Task: estimate the HSEsol result for SrAg$_{15}$CuCd$_{7}$Ge$_{8}$Se$_{32}$ [P1, triclinic].
Answer: density 5.73 g/cm³

Task: estimate the r²SCAN result for Li$_{2}$MgCl$_{4}$ [Fd$\bar{3}$m, cubic].
Answer: density 2.08 g/cm³, energy above competing phases 38 meV/atom and cohesive energy 3.51 eV/atom

Q: What does r²SCAN give for TiW$_{7}$Si$_{13}$N$_{28}$ [R3, rhombohedral]?
A: The density is 6.63 g/cm³, the energy above competing phases is 45 meV/atom and the cohesive energy is 6.29 eV/atom.

Q: What does r2SCAN+rVV10 give for Ca$_{3}$Be$_{2}$As$_{2}$S$_{2}$ [R$\bar{3}$m, rhombohedral]?
A: The density is 3.28 g/cm³, the energy above competing phases is 8 meV/atom and the cohesive energy is 4.49 eV/atom.

Task: estimate the PBEsol result for Ti$_{5}$H$_{4}$S$_{2}$ [I4/mmm, tetragonal].
Answer: density 4.30 g/cm³, energy above competing phases 118 meV/atom and states at Fermi level 0.48 per eV per atom

Task: estimate the r2SCAN+rVV10 result for Sc$_{33}$As$_{8}$S$_{32}$ [C2/m, monoclinic].
Answer: density 3.54 g/cm³, energy above competing phases 63 meV/atom, cohesive energy 5.63 eV/atom and states at Fermi level 0.27 per eV per atom

In experiments on Na3NbO4 (cubic), the density is 3.83 g/cm³.
Task: estimate the r²SCAN result for sodium orthoniobate [P4$_{1}$22, tetragonal].
Answer: density 3.90 g/cm³, energy above competing phases 9 meV/atom and cohesive energy 5.06 eV/atom

Task: estimate the r2SCAN+rVV10 result for Ag$_{2}$GaAlTe$_{4}$ [I$\bar{4}$, tetragonal].
Answer: density 5.64 g/cm³, energy above competing phases 0 meV/atom and cohesive energy 3.22 eV/atom

When Pt6Si5 (P21/m) is measured, the density is 13.373 g/cm³ (X-ray).
Task: estimate the r²SCAN result for Pt$_{6}$Si$_{5}$ [P2$_{1}$/m, monoclinic].
Answer: density 12.94 g/cm³, energy above competing phases -2 meV/atom, cohesive energy 5.93 eV/atom and states at Fermi level 0.12 per eV per atom

Q: What does r2SCAN+rVV10 give for MgTiPt2Sb2 [I-42d]?
A: The density is 9.73 g/cm³, the energy above competing phases is -87 meV/atom and the cohesive energy is 4.98 eV/atom.

Q: What does r²SCAN give for Ba$_{3}$MgSi$_{2}$O$_{8}$ [C2/c, monoclinic] (without spin polarization)?
A: The density is 5.17 g/cm³ and the cohesive energy is 6.05 eV/atom.

Task: estimate the HSE06 result for Ca7Cu8NiO16 [Fmm2].
Answer: density 4.79 g/cm³ and energy above competing phases 53 meV/atom